- HfO2 (space group Pca21), F on O's site next to Sr on Hf's site, charge 0, spin 1/2, on the O site with 3 Hf at a mean 2.10 Å, about C1 symmetry, nucleus: Hf with 7 O at 2.01 to 2.33 Å, 2.08 Å from the atom with the most spin: HSE06 (remark: this charge is never the stable one; the electron may be partly the host's own; the isotropic part lacks core polarization) A_iso(¹⁷⁷Hf) -24.5 MHz, ¹⁷⁷Hf anisotropic hyperfine parameter b (A∥ = a + 2b) -0.96 MHz
- zircon-type HfSiO4, nitrogen substituting for oxygen neighboring phosphorus substituting for silicon, charge -1, spin 1/2, about C1 symmetry, nucleus: Hf with 8 O at 2.17 to 2.30 Å, with the most spin: PBEsol on HSE06 geometries (remark: hardly checked against measurements for such a metal; this charge is never the stable one; not a gapped ground state in this method; the orbital term is left out, and may be large; the isotropic part lacks core polarization) A_iso(¹⁷⁷Hf) -56.6 MHz, ¹⁷⁷Hf anisotropic hyperfine parameter b (A∥ = a + 2b) -13.0 MHz
- alpha-quartz SiO2, hafnium substituting for silicon neighboring hafnium substituting for silicon, charge -1, spin 1/2, about C1 symmetry, nucleus: Hf with 4 O at 1.95 to 1.98 Å, part of the defect and with the most spin: DD-PBE0 on HSE06 geometries (remark: hardly checked against measurements for such a metal; the orbital term is left out, and may be large; the isotropic part lacks core polarization) A_iso(¹⁷⁷Hf) 362 MHz, ¹⁷⁷Hf anisotropic hyperfine parameter b (A∥ = a + 2b) 11.8 MHz
- HfZrO4 (space group Pc, monoclinic), lanthanum substituting for hafnium neighboring tungsten substituting for hafnium, polar orthorhombic phase, Hf and Zr in alternate (001) planes, charge -1, spin 1, about C1 symmetry, nucleus: Hf with 7 O at 2.04 to 2.24 Å, 3.46 Å from the atom with the most spin: r2SCAN on HSE06 geometries (remark: hardly checked against measurements for such a metal; the isotropic part lacks core polarization) A_iso(¹⁷⁷Hf) 6.99 MHz, ¹⁷⁷Hf anisotropic hyperfine parameter b (A∥ = a + 2b) 0.28 MHz
- alpha-Al2O3, hafnium substituting for aluminum neighboring a native oxygen interstitial, charge +2, spin 1/2, about C1 symmetry, nucleus: Hf with 7 O at 1.98 to 2.45 Å, part of the defect, 2.45 Å from the atom with the most spin: DD-PBE0 on HSE06 geometries (remark: the isotropic part lacks core polarization) A_iso(¹⁷⁷Hf) -3.67 MHz, ¹⁷⁷Hf anisotropic hyperfine parameter b (A∥ = a + 2b) -0.31 MHz
- A-type La2O3, hafnium substituting for lanthanum neighboring a lanthanum vacancy, charge +1, spin 1/2, about C1 symmetry, nucleus: Hf with 6 O at 2.09 to 2.17 Å, part of the defect, 3.99 Å from the atom with the most spin: HSE06 (remark: a lower, rearranged state exists; the isotropic part lacks core polarization) A_iso(¹⁷⁷Hf) -0.34 MHz, ¹⁷⁷Hf anisotropic hyperfine parameter b (A∥ = a + 2b) 0.04 MHz